Computed values

At the r2SCAN meta-GGA level, an O atom (neighbours Zn at 1.97 Å (which has 3 O), In at 2.16 Å (6 O), In at 2.22 Å (6 O), In at 2.34 Å (4 O); 2.93 Å from the defect) at an O vacancy with one H 4.1 Å away (charge 0; as H on metal; the missing O was bonded to 1 In, 1 Ga and 1 Zn; the metals nearest to the vacant site are In at 2.2 Å, Zn at 2.3 Å, In at 2.5 Å, Zn at 2.5 Å and Zn at 3.2 Å) in a-InGaZnO4 model prepared by cooling at 3 K/ps (remark: not checked against measurements; a learned potential made the glass; the structure isn't a minimum in HSE06; it may ionize in a larger cell; this form is never the stable one in HSE06) shows a ¹⁷O Fermi contact term of -79.0 MHz, an oxygen-17 principal hyperfine parameter A of smallest magnitude of -73.0 MHz, an intermediate-magnitude principal value of the ¹⁷O hyperfine tensor of -73.0 MHz and a largest-magnitude principal component of the oxygen-17 hyperfine interaction of -91.0 MHz. According to r2SCAN meta-GGA, an O atom (neighbours Zn at 1.94 Å (which has 4 O), In at 2.05 Å (4 O), In at 2.12 Å (5 O); 2.82 Å from the defect) at an O vacancy with one H 3.2 Å away (charge 0; as H on metal; the missing O was bonded to 2 Ga and 1 Zn; the metals nearest to the vacant site are Ga at 1.8 Å, In at 1.9 Å, Zn at 1.9 Å, Ga at 3.2 Å and Ga at 3.3 Å) in non-crystalline In–Ga–Zn oxide with [In]:[Ga]:[Zn] = 2:1:1 (remark: not checked against measurements; a learned potential made the glass; this form is never the stable one in HSE06) has a ¹⁷O Fermi contact term of -67.0 MHz, an oxygen-17 principal hyperfine parameter A of smallest magnitude of -50.0 MHz, an intermediate-magnitude principal value of the ¹⁷O hyperfine tensor of -50.0 MHz and a largest-magnitude principal component of the oxygen-17 hyperfine interaction of -99.0 MHz. At the HSE06 on r2SCAN geometries level, an O atom (neighbours Zn at 2.15 Å (which has 4 O), In at 2.15 Å (6 O), In at 2.17 Å (5 O), In at 2.31 Å (3 O), Zn at 2.39 Å (5 O); 4.4 Å from the defect) at an O vacancy holding one H (charge 0; as H on metal; the missing O was bonded to 1 In, 1 Ga and 1 Zn; nearest metals Ga at 2.0 Å, In at 2.1 Å, Zn at 2.5 Å, Zn at 3.3 Å and Zn at 3.7 Å) in amorphous In-Ga-Zn oxide (In:Ga:Zn = 5:1:6) (remark: not checked against measurements; a learned potential made the glass; it may ionize in a larger cell; this form is never the stable one in HSE06) shows a ¹⁷O Fermi contact term of -49.6 MHz, an oxygen-17 principal hyperfine parameter A of smallest magnitude of -37.6 MHz, an intermediate-magnitude principal value of the ¹⁷O hyperfine tensor of -37.9 MHz and a largest-magnitude principal component of the oxygen-17 hyperfine interaction of -73.1 MHz. At the HSE06 on r2SCAN geometries level, an O atom (neighbours Ga at 1.85 Å (which has 4 O), Ga at 1.93 Å (5 O), Ga at 1.99 Å (4 O); 2.76 Å from the defect) at an O vacancy holding one H (charge 0; as H on metal; the missing O was bonded to 3 Ga; nearest metals Ga at 1.8 Å, Ga at 2.1 Å, Ga at 2.1 Å, In at 3.2 Å and Ga at 3.4 Å) in amorphous In-Ga oxide (In:Ga = 1:5) (remark: not checked against measurements; a learned potential made the glass; it may ionize in a larger cell; this form is never the stable one in HSE06) shows a ¹⁷O Fermi contact term of -82.0 MHz, an oxygen-17 principal hyperfine parameter A of smallest magnitude of -76.0 MHz, an intermediate-magnitude principal value of the ¹⁷O hyperfine tensor of -76.5 MHz and a largest-magnitude principal component of the oxygen-17 hyperfine interaction of -93.5 MHz. According to r2SCAN meta-GGA, an O atom (neighbours Ga at 1.83 Å (which has 3 O), Ga at 1.85 Å (4 O), Ga at 2.19 Å (4 O); 1.78 Å from the defect) at an O vacancy holding one H (charge 0; as H on metal; the missing O was bonded to 3 Ga; nearest metals Ga at 1.6 Å, Ga at 2.2 Å, Ga at 2.6 Å, Ga at 2.8 Å and Ga at 3.1 Å) in amorphous indium-gallium oxide (1:2 In:Ga) (remark: not checked against measurements; a learned potential made the glass; this form is never the stable one in HSE06) has a ¹⁷O Fermi contact term of -51.0 MHz, an oxygen-17 principal hyperfine parameter A of smallest magnitude of -34.0 MHz, an intermediate-magnitude principal value of the ¹⁷O hyperfine tensor of -34.7 MHz and a largest-magnitude principal component of the oxygen-17 hyperfine interaction of -84.2 MHz. According to LAK on r2SCAN geometries, an O atom (neighbours Ga at 1.85 Å (which has 3 O), Zn at 1.96 Å (4 O), In at 2.14 Å (5 O); 3.1 Å from the defect) at an O vacancy holding one H (charge 0; as H on metal; the missing O was bonded to 1 Ga and 3 Zn; nearest metals Zn at 1.6 Å, Ga at 1.8 Å, Zn at 2.2 Å, Zn at 2.7 Å and Zn at 3.5 Å) in non-crystalline In–Ga–Zn oxide with [In]:[Ga]:[Zn] = 1:3:6 (remark: not checked against measurements; a learned potential made the glass; this form is never the stable one in HSE06) has a ¹⁷O Fermi contact term of -76.0 MHz, an oxygen-17 principal hyperfine parameter A of smallest magnitude of -62.0 MHz, an intermediate-magnitude principal value of the ¹⁷O hyperfine tensor of -63.0 MHz and a largest-magnitude principal component of the oxygen-17 hyperfine interaction of -104 MHz. At the HSE06 on r2SCAN geometries level, an O atom (neighbours Ga at 1.86 Å (which has 3 O), Zn at 1.96 Å (4 O), Zn at 2.09 Å (5 O), Zn at 2.10 Å (4 O); 3.26 Å from the defect) at an O vacancy with one H 3.4 Å away (charge 0; as H on metal; the missing O was bonded to 2 Ga and 1 Zn; the metals nearest to the vacant site are Ga at 1.3 Å, Ga at 2.0 Å, Zn at 2.6 Å, Zn at 3.1 Å and Zn at 3.4 Å) in non-crystalline In–Ga–Zn oxide with [In]:[Ga]:[Zn] = 1:1:2 (remark: not checked against measurements; a learned potential made the glass; this form is never the stable one in HSE06) shows a ¹⁷O Fermi contact term of -24.4 MHz, an oxygen-17 principal hyperfine parameter A of smallest magnitude of -12.7 MHz, an intermediate-magnitude principal value of the ¹⁷O hyperfine tensor of -12.8 MHz and a largest-magnitude principal component of the oxygen-17 hyperfine interaction of -47.6 MHz. At the LAK on r2SCAN geometries level, an O atom (neighbours Zn at 1.92 Å (which has 3 O), Zn at 1.95 Å (4 O), Zn at 1.97 Å (4 O), Zn at 2.10 Å (4 O); 2.84 Å from the defect) at an O vacancy holding one H (charge 0; as H on metal; the missing O was bonded to 4 Zn; nearest metals Zn at 1.5 Å, Zn at 1.6 Å, Zn at 1.8 Å, Zn at 2.4 Å and Zn at 3.5 Å) in amorphous gallium-zinc oxide (1:2 Ga:Zn) (remark: not checked against measurements; a learned potential made the glass; this form is never the stable one in HSE06) shows a ¹⁷O Fermi contact term of -46.4 MHz, an oxygen-17 principal hyperfine parameter A of smallest magnitude of -35.6 MHz, an intermediate-magnitude principal value of the ¹⁷O hyperfine tensor of -35.9 MHz and a largest-magnitude principal component of the oxygen-17 hyperfine interaction of -67.6 MHz. At the r2SCAN meta-GGA level, an O atom (neighbours Zn at 1.92 Å (which has 4 O), Ga at 1.94 Å (4 O), In at 2.24 Å (4 O), In at 2.28 Å (5 O); 3.47 Å from the defect) at an O vacancy holding one H (charge 0; as H on metal; the missing O was bonded to 2 In and 1 Ga; nearest metals In at 2.1 Å, Ga at 2.2 Å, In at 2.4 Å, Zn at 3.8 Å and In at 3.9 Å) in non-crystalline In–Ga–Zn oxide with [In]:[Ga]:[Zn] = 10:1:1 (remark: not checked against measurements; a learned potential made the glass; it may ionize in a larger cell; this form is never the stable one in HSE06) shows a ¹⁷O Fermi contact term of -68.8 MHz, an oxygen-17 principal hyperfine parameter A of smallest magnitude of -56.4 MHz, an intermediate-magnitude principal value of the ¹⁷O hyperfine tensor of -56.6 MHz and a largest-magnitude principal component of the oxygen-17 hyperfine interaction of -93.4 MHz. At the LAK on r2SCAN geometries level, an O atom (neighbours Ga at 1.86 Å (which has 3 O), Ga at 1.88 Å (5 O), Ga at 1.96 Å (5 O); 3.44 Å from the defect) at an O vacancy holding one H (charge 0; as H on metal; the missing O was bonded to 3 Ga and 1 Zn; nearest metals Ga at 1.6 Å, Ga at 1.9 Å, Ga at 2.0 Å, Zn at 2.6 Å and Ga at 3.5 Å) in amorphous Ga-Zn oxide (Ga:Zn = 5:1) (remark: not checked against measurements; a learned potential made the glass; this form is never the stable one in HSE06) shows a ¹⁷O Fermi contact term of -68.6 MHz, an oxygen-17 principal hyperfine parameter A of smallest magnitude of -59.2 MHz, an intermediate-magnitude principal value of the ¹⁷O hyperfine tensor of -59.7 MHz and a largest-magnitude principal component of the oxygen-17 hyperfine interaction of -86.8 MHz. According to HSE06 on r2SCAN geometries, an O atom (neighbours Ga at 1.83 Å (which has 4 O), Ga at 1.86 Å (3 O), Ga at 1.89 Å (4 O); 4.01 Å from the defect) at an O vacancy holding one H (charge 0; as H on metal; the missing O was bonded to 1 In, 1 Ga and 1 Zn; nearest metals Zn at 2.3 Å, Ga at 2.4 Å, In at 2.6 Å, Ga at 2.9 Å and Zn at 3.1 Å) in amorphous In-Ga-Zn oxide (In:Ga:Zn = 1:4:1) (remark: not checked against measurements; a learned potential made the glass; this form is never the stable one in HSE06) has a ¹⁷O Fermi contact term of -61.5 MHz, an oxygen-17 principal hyperfine parameter A of smallest magnitude of -47.9 MHz, an intermediate-magnitude principal value of the ¹⁷O hyperfine tensor of -48.3 MHz and a largest-magnitude principal component of the oxygen-17 hyperfine interaction of -88.1 MHz. According to r2SCAN meta-GGA, an O atom (neighbours Ga at 1.84 Å (which has 3 O), Ga at 1.86 Å (4 O), Zn at 2.05 Å (5 O); 2.75 Å from the defect) at an O vacancy holding one H (charge 0; as H on metal; the missing O was bonded to 2 Ga and 1 Zn; nearest metals Ga at 1.7 Å, Ga at 1.9 Å, Zn at 2.6 Å, Ga at 3.0 Å and Ga at 3.2 Å) in non-crystalline In–Ga–Zn oxide with [In]:[Ga]:[Zn] = 1:2:1 (remark: not checked against measurements; a learned potential made the glass; it may ionize in a larger cell; this form is never the stable one in HSE06) has a ¹⁷O Fermi contact term of -39.9 MHz, an oxygen-17 principal hyperfine parameter A of smallest magnitude of -29.4 MHz, an intermediate-magnitude principal value of the ¹⁷O hyperfine tensor of -29.8 MHz and a largest-magnitude principal component of the oxygen-17 hyperfine interaction of -60.5 MHz. According to r2SCAN meta-GGA, an O atom (neighbours Ga at 1.86 Å (which has 3 O), Ga at 1.87 Å (4 O), Ga at 2.06 Å (5 O); 2.69 Å from the defect) at an O vacancy with one H 3.6 Å away (charge 0; as H on metal; the missing O was bonded to 2 Ga and 1 Zn; the metals nearest to the vacant site are Ga at 1.6 Å, Ga at 1.8 Å, Zn at 2.1 Å, Ga at 3.2 Å and Ga at 3.3 Å) in amorphous Ga-Zn oxide (Ga:Zn = 2:1) (remark: not checked against measurements; a learned potential made the glass; this form is never the stable one in HSE06) has a ¹⁷O Fermi contact term of -50.3 MHz, an oxygen-17 principal hyperfine parameter A of smallest magnitude of -36.1 MHz, an intermediate-magnitude principal value of the ¹⁷O hyperfine tensor of -36.7 MHz and a largest-magnitude principal component of the oxygen-17 hyperfine interaction of -78.0 MHz. At the HSE06 on r2SCAN geometries level, an O atom (neighbours Ga at 1.85 Å (which has 4 O), Ga at 1.90 Å (3 O), Zn at 1.91 Å (3 O); 2.63 Å from the defect) at an O vacancy with one H 3.4 Å away (charge 0; as H on metal; the missing O was bonded to 1 Ga and 3 Zn; the metals nearest to the vacant site are Zn at 1.7 Å, Ga at 1.8 Å, Zn at 2.0 Å, In at 3.2 Å and Ga at 3.5 Å) in non-crystalline In–Ga–Zn oxide with [In]:[Ga]:[Zn] = 3:2:1 (remark: not checked against measurements; a learned potential made the glass; this form is never the stable one in HSE06) shows a ¹⁷O Fermi contact term of -40.3 MHz, an oxygen-17 principal hyperfine parameter A of smallest magnitude of -28.7 MHz, an intermediate-magnitude principal value of the ¹⁷O hyperfine tensor of -28.9 MHz and a largest-magnitude principal component of the oxygen-17 hyperfine interaction of -63.2 MHz. According to LAK on r2SCAN geometries, an O atom (neighbours In at 2.12 Å (which has 5 O), In at 2.13 Å (3 O), Zn at 2.19 Å (5 O), In at 2.23 Å (6 O); 2.92 Å from the defect) at an O vacancy with one H 2.7 Å away (charge 0; as H on metal; the missing O was bonded to 3 In; the metals nearest to the vacant site are In at 1.7 Å, Zn at 2.4 Å, In at 2.5 Å, Zn at 2.5 Å and Zn at 3.2 Å) in amorphous indium-zinc oxide (2:1 In:Zn) (remark: not checked against measurements; a learned potential made the glass; the structure isn't a minimum in HSE06; it may ionize in a larger cell; this form is never the stable one in HSE06) has a ¹⁷O Fermi contact term of -24.6 MHz, an oxygen-17 principal hyperfine parameter A of smallest magnitude of -17.0 MHz, an intermediate-magnitude principal value of the ¹⁷O hyperfine tensor of -17.5 MHz and a largest-magnitude principal component of the oxygen-17 hyperfine interaction of -39.3 MHz.